First-principles data

According to HSE06, a (001) film of AgFeO2 (about 10 Å thick (on the ordered crystal's own axes)) (remark: doubtful: the run may have ended in a false, metastable or unconverged electronic or spin state) has a maximum spin magnetic moment on a single atom of 2.562 Bohr magnetons.

According to HISS, the (11-20) TlNiGaF6 surface in P312 (slab thickness = 7.8 Å) has a maximum spin magnetic moment on a single atom of 1.818 Bohr magnetons.

At the PBEsol+SOC level, H2NiC2N4 in Pnnm shows a maximum spin magnetic moment on a single atom of 1.466 Bohr magnetons and a largest single-atom μ_orb (magnitude) of 0.108 Bohr magnetons.

At the r²SCAN level, KErS2 in R-3m shows a maximum spin magnetic moment on a single atom of 2.968 Bohr magnetons.

At the LDA level, the (001) surface of CaCoF4 in I41/a (8.2 Å film) shows a maximum spin magnetic moment on a single atom of 2.726 Bohr magnetons.

At the GGA-PBEsol level, a 2D slab of NiC4N2H8O4 in C2/m (2L) shows a maximum spin magnetic moment on a single atom of 1.574 Bohr magnetons.

According to Hartree-Fock, Ta2VO6 in C2/m has a maximum spin magnetic moment on a single atom of 2.781 Bohr magnetons.

At the r²SCAN level, LiAgMn2Zr2S8 in Imm2 (remark: not the ground state) shows a maximum spin magnetic moment on a single atom of 3.918 Bohr magnetons and an alloy formation enthalpy from the Imma parent compounds LiMnZrS4 and AgMnZrS4 of -0.214 meV atom⁻¹.